Simulation summary

| compound | symmetry | theory | V/N [Å³ per atom] |
|---|---|---|---|
| HfNbN2 | P4/mmm | r2SCAN | 11.2 |